Calculated properties

SrMg2Y [P4/mmm], (110) surface, 13.9 Å film
functional: optB88-vdW
density of states within about 0.2 eV of the Fermi level: 1.259 states/eV per atom

Mg2La3In intermetallic [P4/mmm], (101) face, 14.8 Å thin film
functional: MS-B86bl
density of states within about 0.2 eV of the Fermi level: 1.063 states/eV per atom

(100)-oriented TiNiGeSi surface [Pmn2_1], 7.7 Å thin film
functional: MS1
density of states within about 0.2 eV of the Fermi level: 0.453 states/eV per atom

AuInBi intermetallic [P6_3mc], (11-20) face, 6.7 Å thin film
functional: HSE06
remark: doubtful
density of states within about 0.2 eV of the Fermi level: 0.421 states/eV per atom

SrCaAuAg intermetallic [F-43m], (110) face, 10.5 Å thin film
functional: WC
remark: doubtful
density of states within about 0.2 eV of the Fermi level: 0.752 states/eV per atom

Ir2Ni3 [R-3m], (10-11) surface, 6.8 Å film
functional: LDA
density of states within about 0.2 eV of the Fermi level: 1.900 states/eV per atom
spin polarisation near the Fermi level: -24.43 %
largest spin moment on one atom: 0.617 μB

(100)-oriented ScGeO surface [P4/nmm], 7.4 Å thin film
functional: mBEEF
density of states within about 0.2 eV of the Fermi level: 0.300 states/eV per atom

AgAl3 intermetallic [P4/nmm], (100) face, 5.7 Å thin film
functional: r²SCAN
density of states within about 0.2 eV of the Fermi level: 0.316 states/eV per atom

Ni7In3 intermetallic [C2/m], (100) face, 13.0 Å thin film
functional: BLYP
density of states within about 0.2 eV of the Fermi level: 1.050 states/eV per atom

zirconium germanide (Zr2Ge), (100) slab, thickness ≈ 10 Å, Sc substituted for the outermost Zr
functional: HSE06
density of states within about 0.2 eV of the Fermi level: 0.788 states/eV per atom

(100)-oriented BaTeSe surface [Imm2], 8.7 Å thin film
functional: r²SCAN
density of states within about 0.2 eV of the Fermi level: 0.207 states/eV per atom

yttrium rhodium antimonide (YRhSb) [F-43m]
functional: HSE06
density of states within about 0.2 eV of the Fermi level: 0.748 states/eV per atom
mean Fermi velocity: 4.762 10⁵ m/s